Calculated properties

At the B3LYP-D4/C-PCM level, the second transition state of F⁻ attack on the AlN model cluster Al(OH)2(H2O)-NHAl(OH)2(H2O) in aqueous solution (Al–N cleavage pathway) (3 further explicit waters, etchant at 1 mol/L, a path on which the metal first binds the new group; at this point: Al-N breaks) shows a Al-N distance (bond to the leaving group) of 2.864 Å and a magnitude of the imaginary frequency of 116 cm-1. According to B3LYP-D4/C-PCM, the intermediate in the aqueous cleavage of the Al-N bond of Al(OH)2(H2O)-NHAl(OH)2(H2O) (a cluster model of AlN) by HF with H3O⁺ (3 further explicit waters, etchant at 1 mol/L, its parts already together, a path on which the metal first binds the new group; at this point: with the bond whole and a new group other than water on the metal) has a Al-N distance (bond to the leaving group) of 1.972 Å, a Al-F distance (new bond) of 1.755 Å and an angle between the new bond and the bond to the leaving group of 175 degrees. At the PBE0-D3(BJ) level, gaseous Al(N(CH3)2)2Cl shows a Al-N distance (centre to ligand) of 1.766 Å, a Al-Cl distance (centre to ligand) of 2.104 Å, an intrinsic atomic orbital charge on the central Al of 1.14 e and a Bader charge on the central Al of 2.42 e. According to ωB97X-D3(BJ), gaseous Al(NCO)⁻ (doublet, anion of: (isocyanato)aluminium) (remark: more diffuse functions might bind the anion more) has a Al-N distance of 1.905 Å. At the ωB97X-D3(BJ) level, the product complex of the gas-phase ligand exchange Ru(Me-amd)2(CO)2 + AlH3 → RuH(Me-amd)(CO)2 + AlH2(Me-amd) (singlet; Me-amd: N,N'-dimethylacetamidinate) shows a Al-N distance (bond that the reaction forms) of 1.95 Å and a Al-N Mayer bond order (bond that the reaction forms) of 0.59. At the ωB97X-D3(BJ) level, the product complex of the gas-phase ligand exchange Ti(N(CH3)2)4 + Al(CH3)3 → Ti(N(CH3)2)3(CH3) + Al(N(CH3)2)(CH3)2 (singlet) shows a Al-N distance (bond that the reaction forms) of 1.91 Å and a Al-N Mayer bond order (bond that the reaction forms) of 0.64. According to ωB97X-D3(BJ), the reactant complex of the gas-phase ligand exchange Cu(iPr-amd) + AlH(CH3)2 → CuH + Al(iPr-amd)(CH3)2 (singlet; iPr-amd: N,N'-diisopropylacetamidinate) has a Al-N distance (bond that the reaction forms) of 1.96 Å and a Al-N Mayer bond order (bond that the reaction forms) of 0.65. At the ωB97X-D3(BJ) level, the reactant complex of the gas-phase ligand exchange SiH3N(CH3)2 + Al(C2H5)3 → SiH3CH2CH3 + Al(N(CH3)2)(C2H5)2 (spin singlet) shows a Al-N distance (bond that the reaction forms) of 2.08 Å and a Al-N Mayer bond order (bond that the reaction forms) of 0.44. According to B3LYP-D4/C-PCM, the first transition state in the aqueous cleavage of the Al-N bond of Al(OH)2(H2O)-NHAl(OH)2(H2O) (a cluster model of AlN) by acetic acid (3 further explicit waters, etchant at 1 mol/L, a path on which the metal first binds the new group; at this point: Al-O forms) has a Al-N distance (bond to the leaving group) of 1.910 Å, a magnitude of the imaginary frequency of 77 cm-1, a Al-O distance (forming bond) of 2.695 Å and an angle between the forming bond and the bond to the leaving group of 74 degrees. At the PBE0-D3(BJ) level, gaseous AlH(N(CH3)2)2 shows a Al-N distance (centre to ligand) of 1.776 Å, a Al-H distance (centre to ligand) of 1.579 Å, an intrinsic atomic orbital charge on the central Al of 1.00 e and a Bader charge on the central Al of 2.35 e. According to ωB97X-D3(BJ), the protonolysis reaction Al(CH3)2Cl(g) + N2H4(g) → Al(NH2NH)(CH3)2(g) + HCl(g) has a Al-N distance (new bond in the first product) of 1.84 Å, a Al-N Mayer bond order (new bond in the first product) of 1.37, a Hirshfeld charge on the Al in the first product of 0.52 e, a H-Cl distance (new bond in the second product) of 1.28 Å and a H-Cl Mayer bond order (new bond in the second product) of 0.99. According to ωB97X-D3(BJ), the transition state of the gas-phase silylation Al(N(CH3)2)3 + SiH4 → Al(N(CH3)2)2(SiH3) + HN(CH3)2 (reaction path with spin multiplicity 1) has a Al-N distance (breaking bond) of 1.88 Å, a Al-N Mayer bond order (breaking bond) of 0.74, a H-Si distance (breaking bond) of 1.84 Å, a H-Si Mayer bond order (breaking bond) of 0.46, a Al-Si distance (forming bond) of 2.73 Å and a Al-Si Mayer bond order (forming bond) of 0.44. According to ωB97X-D3(BJ), the transition state of the gas-phase ligand exchange Ta((CH3)3CN)(N(CH3)2)3 + AlH3 → TaH((CH3)3CN)(N(CH3)2)2 + AlH2(N(CH3)2) (singlet path, step 2 of 2) has a Al-N distance (bond that the reaction forms) of 1.93 Å and a Al-N Mayer bond order (bond that the reaction forms) of 0.69. According to ωB97X-D3(BJ), the gas-phase reaction Al(CH3)3 + Si(NH2)(OSiH3)3 → Al(NHSi(OSiH3)3)(CH3)2 + CH4 (second reactant: a molecular model of an amino group on oxide; surface modeled: silicon oxynitride) (remark: the new group bends back onto the metal, which a surface may not allow) has a Al-N distance (new bond in the first product) of 1.81 Å, a Al-N Mayer bond order (new bond in the first product) of 1.01 and a Hirshfeld charge on the Al in the first product of 0.53 e. According to ωB97X-D3(BJ), the product complex of the gas-phase ligand exchange Nb(N(CH3)2)5 + AlH3 → NbH(N(CH3)2)4 + AlH2(N(CH3)2) (spin singlet) has a Al-N distance (bond that the reaction forms) of 1.91 Å and a Al-N Mayer bond order (bond that the reaction forms) of 0.70. According to B3LYP-D4/C-PCM, the second reaction intermediate of Al-N bond breaking in the wet etching of AlN by aqueous HF2⁻ (cluster model Al(OH)2(H2O)-NHAl(OH)2(H2O)) (3 further explicit waters, etchant at 1 mol/L, a path on which the metal first binds the new group; at this point: with the bond whole and a new group other than water on the metal) has a Al-N distance (bond to the leaving group) of 1.941 Å. At the ωB97X-D3(BJ) level, the gas-phase reaction Al(CH3CH(CH3)O)(CH3)2 + Si(NH2)(OSiH3)3 → Al(CH3)2(NH2) + Si(OSiH3)3(OCH(CH3)2) (second reactant: a molecular model of an amino group on oxide; surface modeled: silicon oxynitride) shows a Al-N distance (new bond in the first product) of 1.78 Å, a Al-N Mayer bond order (new bond in the first product) of 1.20, a Hirshfeld charge on the Al in the first product of 0.58 e, a Si-O distance (new bond in the second product) of 1.62 Å, a Si-O Mayer bond order (new bond in the second product) of 1.22 and a Hirshfeld charge on the Si at the reaction site in the second product of 0.60 e. According to PBE0-D3(BJ), gaseous AlH2(N(CH3)2) has a Al-N distance (centre to ligand) of 1.771 Å, a Al-H distance (centre to ligand) of 1.582 Å, an intrinsic atomic orbital charge on the central Al of 0.81 e and a Bader charge on the central Al of 2.27 e. At the PBE0-D3(BJ) level, gaseous Al(N(CH3)2)2(CH3O) shows a Al-N distance (centre to ligand) of 1.774 Å, a Al-O distance (centre to ligand) of 1.69 Å, an intrinsic atomic orbital charge on the central Al of 1.29 e and a Bader charge on the central Al of 2.46 e. According to ωB97X-D3(BJ), the gas-phase reaction Al(CH3CH(CH3)O)(CH3)2 + Si(NH2)(OSiH3)3 → Al(NHSi(OSiH3)3)(CH3)2 + CH3CH(CH3)OH (second reactant: a molecular model of an amino group on oxide; surface modeled: silicon oxynitride) (remark: the new group bends back onto the metal, which a surface may not allow) has a Al-N distance (new bond in the first product) of 1.81 Å, a Al-N Mayer bond order (new bond in the first product) of 1.01 and a Hirshfeld charge on the Al in the first product of 0.53 e. At the ωB97X-D3(BJ) level, gaseous Al(NEtMe)2⁺ (singlet, cation of: bis(ethylmethylamido)aluminium) shows a Al-N distance (center to ligand) of 1.732 Å and a N-Al-N angle of 180 degrees. According to ωB97X-D3(BJ), the gas-phase reaction Al(CH3CH(CH3)O)(CH3)2 + Si(NH2)4 → Al(CH3)2(NH2) + Si(NH2)3(OCH(CH3)2) (second reactant: a molecular model of an amino group; surface modeled: silicon nitride) has a Al-N distance (new bond in the first product) of 1.78 Å, a Al-N Mayer bond order (new bond in the first product) of 1.20, a Hirshfeld charge on the Al in the first product of 0.58 e, a Si-O distance (new bond in the second product) of 1.65 Å, a Si-O Mayer bond order (new bond in the second product) of 1.15 and a Hirshfeld charge on the Si in the second product of 0.48 e. At the ωB97X-D3(BJ) level, an intermediate of the gas-phase ligand exchange Ti(N(CH3)2)2Cl2 + AlH3 → TiH(N(CH3)2)Cl2 + AlH2(N(CH3)2) (singlet state, after bond formation but before bond cleavage) shows a Al-N distance (bond that the reaction forms) of 1.93 Å and a Al-N Mayer bond order (bond that the reaction forms) of 0.65. According to PBE0-D3(BJ), gaseous Al(NMe2)(OH)2 has a Al-N distance (centre to ligand) of 1.763 Å, a Al-O distance (centre to ligand) of 1.693 Å, an intrinsic atomic orbital charge on the central Al of 1.42 e and a Bader charge on the central Al of 2.49 e. At the ωB97X-D3(BJ) level, the product complex of the gas-phase ligand exchange Ti(N(CH3)2)4 + AlCl3 → Ti(N(CH3)2)3Cl + Al(N(CH3)2)Cl2 (spin singlet) shows a Al-N distance (bond that the reaction forms) of 1.86 Å and a Al-N Mayer bond order (bond that the reaction forms) of 0.80. According to ωB97X-D3(BJ), the product complex of the gas-phase ligand exchange Sn(N(CH3)2)4 + AlH3 → SnH(N(CH3)2)3 + AlH2(N(CH3)2) (spin singlet) has a Al-N distance (bond that the reaction forms) of 1.90 Å and a Al-N Mayer bond order (bond that the reaction forms) of 0.73. At the B3LYP-D4/C-PCM level, the second transition state in the aqueous cleavage of the Al-N bond of Al(OH)2(H2O)-NHAl(OH)2(H2O) (a cluster model of AlN) by HF with H3O⁺ (3 further explicit waters, etchant at 1 mol/L, its parts already together, a path on which the metal first binds the new group; at this point: Al-N breaks and H transfer) shows a Al-N distance (bond to the leaving group) of 2.890 Å and a magnitude of the imaginary frequency of 182 cm-1.